Calculated properties

Compound, Functional, Minimum bond length from adsorbed-species aluminum to surface iridium [Å], Shortest bond from adsorbate Al to surface Al [Å], Minimum bond length from adsorbed-species nitrogen to surface aluminum [Å], Minimum bond length from adsorbed-species chlorine to surface iridium [Å], Internal Al-N bond length of the adsorbate [Å], Internal C-N bond length of the adsorbate [Å]
Al(N(CH3)2)Cl2 fragment on the aluminum/Ir-terminated IrAl(110) surface, rev-vdW-DF2, 2.46, 2.83, 2.02, 2.58, 1.95, 1.48